First-principles data

| Crystal | Symmetry | Case | Theory | Remark | Result |
|---|---|---|---|---|---|
| In₃B₂AsSb₄ | No. 160 | - | r²SCAN | - | average DOS within approximately ±0.2 eV of the Fermi level 0.091 states/eV per atom |
| Lu2NiZnSi2 | Pmm2 | - | PET-OMat-S (machine-learned potential) | without LO-TO splitting | maximum zone-center phonon frequency (no LO-TO splitting) 369 1/cm |
| PtCd5 | Cmmm | - | SevenNet-l3i5 (machine-learned potential) | - | frequency of the lowest Γ-point optical mode (negative values denote imaginary frequencies) 51.60 1/cm |
| Cs₃Au₂Cl₂Br₃ | No. 139 | - | r²SCAN | - | mean electronic dielectric constant ε∞ 3.296; mean long-wavelength refractive index 1.815 |
| BaSr₃Zn₂ | No. 99 | uniaxial strain ε = +2% along [001] | r2SCAN+SOC | - | average DOS within approximately ±0.2 eV of the Fermi level 0.819 states/eV per atom; energy difference ΔE with respect to the unstrained lattice 1.533 meV atom⁻¹; uniaxial normal stress (compression negative) 0.599 GPa |
| AuGa2AlSb4 | C2/m | - | HSE06 | - | average DOS within approximately ±0.2 eV of the Fermi level 0.384 states/eV per atom |
| YAlF₆ | No. 225 | - | r²SCAN | without LO-TO splitting | maximum zone-center phonon frequency (no LO-TO splitting) 660 1/cm |
| Ti₂H | No. 12 | - | HSEsol | - | calculated band gap Eg 0.00 eV |